First-principles data

With HSE, we obtain for a W-on-Si substitution (W(Si)) in glassy O0.6667Si0.3333 (mean of the individual site values) (remark: this method missed its lab check; a learned potential made the glass; HSE06 spreads holes too much in silica) a vertical level above valence band (charge 0 to +1) of 2.69 eV, a vertical level below conduction band (charge 0 to +1) of 4.80 eV, a vertical level above valence band (charge -1 to 0) of 4.45 eV and a vertical level below conduction band (charge -1 to 0) of 3.05 eV.
Calculations on a Cd-on-La substitution (Cd(La)) in glassy O0.6La0.4 (mean of the individual site values) with HSE (remark: this method missed its lab check; a learned potential made the glass; only 1 of 5 sites gave a value) yield a vertical level above valence band (charge -1 to 0) of -0.05 eV and a vertical level below conduction band (charge -1 to 0) of 4.72 eV.
Calculations on an In-on-Sr substitution (In(Sr)) in glassy O0.6Sr0.2Ti0.2 (mean of the individual site values) with HSE (remark: this method missed its lab check; a learned potential made the glass) yield a vertical level above valence band (charge 0 to +1) of 1.95 eV, a vertical level below conduction band (charge 0 to +1) of 2.86 eV, a vertical level above valence band (charge 0 to -1) of 4.37 eV, a vertical level below conduction band (charge 0 to -1) of 0.43 eV, a vertical level above valence band (charge -1 to 0) of 1.48 eV and a vertical level below conduction band (charge -1 to 0) of 3.33 eV.
Calculations on a Ni-on-Al substitution (Ni(Al)) in glassy Al0.4286O0.4286N0.1429 (mean of the individual site values) with HSE (remark: this method missed its lab check in oxides; a learned potential made the glass) yield a vertical level above valence band (charge 0 to -1) of 2.61 eV, a vertical level below conduction band (charge 0 to -1) of 1.94 eV, a vertical level above valence band (charge -1 to 0) of 0.71 eV, a vertical level below conduction band (charge -1 to 0) of 3.99 eV, a vertical level above valence band (charge -2 to -1) of 2.97 eV and a vertical level below conduction band (charge -2 to -1) of 1.60 eV.
With HSE, we obtain for a Ga-on-Al substitution (Ga(Al)) in glassy O0.625Al0.25Hf0.125 (mean of the individual site values) (remark: this method missed its lab check; a learned potential made the glass; only 2 of 6 sites gave a value) a vertical level above valence band (charge +1 to 0) of 2.16 eV and a vertical level below conduction band (charge +1 to 0) of 3.55 eV.
Calculations on an I-on-O substitution (I(O)) in glassy O0.6Ga0.4 (mean of the individual site values) with HSE (remark: this method missed its lab check; a learned potential made the glass; only 2 of 6 sites gave a value) yield a vertical level above valence band (charge 0 to +1) of 2.01 eV and a vertical level below conduction band (charge 0 to +1) of 1.77 eV.
Calculations on Eu on Ta's site in amorphous Ta2O5 (mean over sites) with HSE (remark: this method missed its lab check; a learned potential made the glass; only 2 of 6 sites gave a value) yield a vertical level above valence band (charge -2 to -1) of 0.21 eV and a vertical level below conduction band (charge -2 to -1) of 4.76 eV.
With HSE, we obtain for Al vacancy in amorphous Al2O3 (mean over sites) (remark: this method missed its lab check; a learned potential made the glass) a vertical level above valence band (charge -2 to -3) of 4.37 eV, a vertical level below conduction band (charge -2 to -3) of 1.10 eV, a vertical level above valence band (charge -3 to -2) of 1.11 eV and a vertical level below conduction band (charge -3 to -2) of 4.44 eV.